First-principles data

Q: What does r2SCAN give for Zr2TiMoSi8 (P2, no. 3) (remark: doubtful: it includes the strain energy of another functional's geometry)?
A: The formation enthalpy is -0.47 eV/atom.

Experimentally, ZnSiO3 (phase not stated) has a formation enthalpy of -1263 kJ/mol (298 K).
Task: estimate the PBE result for ZnSiO3 (C2/m, no. 12).
Answer: formation enthalpy -2.03 eV/atom

In the lab, CaWO4 (I41/a) shows a formation enthalpy of -1645.2 kJ/mol (scheelite, 298.15 K).
Task: estimate the PBEsol result for CaWO4 (I41/a).
Answer: formation enthalpy -2.70 eV/atom

Q: What does r2SCAN give for In2Al3Ga3As8 (C2, no. 5)?
A: The formation enthalpy is -0.48 eV/atom.

Q: What does SevenNet-l3i5+D3(BJ) (machine-learned potential) give for Bi4Se3S3 (P2/m, no. 10)?
A: The formation enthalpy is -0.43 eV/atom.

Task: estimate the optB88-vdW result for Cd2SnO4 (Pbam).
Answer: formation enthalpy -1.52 eV/atom

Task: estimate the PBEsol result for half-Heusler TaFeSb (remark: doubtful: it includes the strain energy of another functional's geometry).
Answer: formation enthalpy -0.36 eV/atom

Task: estimate the LAK result for a 2D sheet of monoclinic InSe (C2/m, no. 12) (layer count 1) (remark: doubtful: it includes the strain energy of another functional's geometry).
Answer: formation enthalpy -0.63 eV/atom

When LiHg (Pm-3m) is measured, the formation enthalpy is -20.8 kcal/mol.
Q: What does r²SCAN+SOC give for CsCl-type LiHg (Pm-3m, no. 221) (remark: doubtful: it includes the strain energy of another functional's geometry)?
A: The formation enthalpy is -0.42 eV/atom.

Q: What does PBE give for MgZrNi2In (Cmmm, no. 65) (remark: doubtful: it includes the strain energy of another functional's geometry)?
A: The formation enthalpy is -0.31 eV/atom.

Task: estimate the PBEsol result for HfZrTi4N6 (C2, no. 5).
Answer: formation enthalpy -1.92 eV/atom

Q: What does LDA give for GeSi13 (R3m, no. 160) (remark: doubtful: it includes the strain energy of another functional's geometry)?
A: The formation enthalpy is 0.01 eV/atom.

Task: estimate the PBEsol result for Sn3Si8Ge (P31m, no. 157).
Answer: formation enthalpy 0.14 eV/atom

Q: What does MACE-MPA-0 (machine-learned potential) give for BaCaAl8 (Cmmm)?
A: The formation enthalpy is -0.21 eV/atom.

Q: What does PW91 give for Cd3HgSe4 (Pc, no. 7) (remark: doubtful: it includes the strain energy of another functional's geometry)?
A: The formation enthalpy is -0.53 eV/atom.

Task: estimate the SevenNet-l3i5 (machine-learned potential) result for SnGeSi6O16 (Immm, no. 71).
Answer: formation enthalpy -2.29 eV/atom

Q: What does PET-OMat-S (machine-learned potential) give for Fe2Co3PtNi2 (R3m, no. 160)?
A: The formation enthalpy is 0.03 eV/atom.

Q: What does PBEsol give for Mo4W2C3Si3 (P321, no. 150)?
A: The formation enthalpy is -0.13 eV/atom.

Q: What does rVV10 give for a 2D sheet of Mo2S3Se (Cm, no. 8) (layer count 1) (remark: doubtful: it includes the strain energy of another functional's geometry)?
A: The formation enthalpy is -0.76 eV/atom.

Task: estimate the optB86b-vdW result for Mg2SnS3 (Immm, no. 71) (remark: doubtful: it includes the strain energy of another functional's geometry).
Answer: formation enthalpy -1.21 eV/atom

Task: estimate the MACE-MPA-0 (machine-learned potential) result for NdMn6Si5Ge (P6mm).
Answer: formation enthalpy -0.39 eV/atom

Q: What does SevenNet-0 (machine-learned potential) give for CrSb2 (Pnnm, no. 58) (remark: not the ground state)?
A: The formation enthalpy is 0.01 eV/atom.

Task: estimate the r2SCAN result for SnPtSSe3 (Pm, no. 6) (remark: doubtful: it includes the strain energy of another functional's geometry).
Answer: formation enthalpy -0.45 eV/atom

Task: estimate the PBEsol result for Pt2Si3 (P63/mmc, no. 194).
Answer: formation enthalpy -0.59 eV/atom

Q: What does SCAN give for GaAlAsP (Pm) (remark: doubtful: it includes the strain energy of another functional's geometry)?
A: The formation enthalpy is -0.54 eV/atom.

As measured, Al2S3 (P61) has a formation enthalpy of -172.9 kcal/mol (298 K, combustion microbomb calorimetry).
Task: estimate the WC result for Al2S3 (R-3c, no. 167).
Answer: formation enthalpy -1.19 eV/atom

Task: estimate the PBE result for MgCd3Hg2Zn2Te8 (C2, no. 5).
Answer: formation enthalpy -0.43 eV/atom

Q: What does PBE give for NaLaNi2O4 (Amm2, no. 38)?
A: The formation enthalpy is -1.66 eV/atom.

Q: What does PBEsol give for Mg2Sc2AlGaO8 (Pm, no. 6)?
A: The formation enthalpy is -3.00 eV/atom.

Q: What does PBE give for Hf3TiO8 (I-42m) (remark: doubtful: it includes the strain energy of another functional's geometry)?
A: The formation enthalpy is -3.32 eV/atom.

Q: What does PBE+D3(BJ) give for a sheet of Al2SeS (P63mc) (1 layer)?
A: The formation enthalpy is -0.73 eV/atom.

Task: estimate the PW91 result for SiGeO4 (Cmmm, no. 65) (remark: doubtful: it includes the strain energy of another functional's geometry).
Answer: formation enthalpy -2.09 eV/atom